* PbCl2-type CaF2, neutral Ca vacancy (V_Ca), 24-site supercell, μ_F at the F-rich limit: PW91 (remark: doubtful: it includes the strain energy of another functional's geometry) formation energy E_f 1.0 eV
* IrNiSi2 (space group Pmm2), neutral Ir vacancy, 32-atom cell, from the pure elements: PBE (remark: doubtful: it includes the strain energy of another functional's geometry) formation energy E_f 1.8 eV
* ScGaAl2O6 (space group R3), neutral Ga-on-Sc antisite, 40-atom cell, from the pure elements: PBEsol formation energy E_f 4.0 eV
* BaAg2SnSe4 (space group I222), neutral Ba vacancy, 32-atom cell, from the pure elements: PBE+D3(BJ) (remark: doubtful: it includes the strain energy of another functional's geometry) formation energy E_f 6.0 eV
* alpha-AlF3, neutral F vacancy (V_F), 32-site supercell, μ_Al at the Al-rich limit: LDA (remark: doubtful: it includes the strain energy of another functional's geometry) formation energy E_f 2.2 eV
* Si4TaW (space group C2/m, monoclinic), neutral Si vacancy (V_Si) (next to 5 Si, 3 Ta and 2 W), 36-atom supercell, referenced to the pure elements: r2SCAN+SOC (remark: doubtful: it includes the strain energy of another functional's geometry) formation energy E_f 2.8 eV
* ThB6 (space group Pm-3m), neutral B vacancy, 28-atom cell, B-rich: MS2 (remark: doubtful: it includes the strain energy of another functional's geometry) formation energy E_f 2.0 eV
* ordered NaTa0.5Nb0.5O3 (space group R3, rhombohedral), neutral Ta self-interstitial (Ta_i), 40-atom supercell, referenced to the pure elements: PBE formation energy E_f 3.2 eV
* Ga4SeS3 (space group P3m1), neutral Se-on-S antisite (site 1 of 3), 32-atom cell, from the pure elements: PBE+D3(BJ) formation energy E_f 0.3 eV
* B6NP5 (space group Cm, monoclinic), neutral B vacancy (V_B) (site 2 of 4), 36-atom supercell, referenced to the pure elements: r²SCAN formation energy E_f 3.5 eV
* Al6Pt6W (space group Cm, monoclinic), neutral Al vacancy (V_Al) (site 1 of 4), 26-atom supercell, referenced to the pure elements: PBE (remark: doubtful: it includes the strain energy of another functional's geometry) formation energy E_f 1.5 eV
* MgO2Pb (space group P4mm, tetragonal), neutral Pb vacancy (V_Pb), 32-atom supercell, referenced to the pure elements: SevenNet-0+D3(BJ) (machine-learned potential) formation energy E_f 3.0 eV
* MoN (space group P63/mmc, hexagonal), neutral Mo vacancy (V_Mo) (site 1 of 2), 32-site supercell, μ_Mo at the Mo-rich limit: PBEsol formation energy E_f 1.5 eV
* Sc3InAl2N6 (space group P4mm), neutral Al-on-In antisite, 48-atom cell, from the pure elements: LDA (remark: doubtful: it includes the strain energy of another functional's geometry) formation energy E_f -2.8 eV
* ordered Ge0.25Si0.75 (space group R3, rhombohedral), neutral Ge self-interstitial (Ge_i), 24-site supercell, μ_Si at the Si-rich limit: r²SCAN (remark: doubtful: it includes the strain energy of another functional's geometry) formation energy E_f 3.6 eV
* Al2GaN3 (space group P2, monoclinic), neutral H at an interstitial site (H_i), 24-atom supercell, referenced to the pure elements: PBEsol (remark: doubtful: it relaxed to a cell whose proportions differ from the given one's by over 8%) formation energy E_f 3.0 eV